First-principles data

With SCAN+rVV10, we obtain for trigonal Po (polonium) (P3_221) (remark: doubtful: it relaxed to a cell whose proportions differ from the given one's by over 8%) a mean density of states in a window of roughly ±0.2 eV centred on EF of 0.475 states/eV per atom and a mean magnitude of the group velocity on the Fermi surface of 10.37 10⁵ m/s.
With r2SCAN meta-GGA, we obtain for tetragonal ScPt2Cu (P4/mmm) (constrained to the ScPt2Hg lattice) a mean density of states in a window of roughly ±0.2 eV centred on EF of 0.202 states/eV per atom and a mean magnitude of the group velocity on the Fermi surface of 5.843 10⁵ m/s.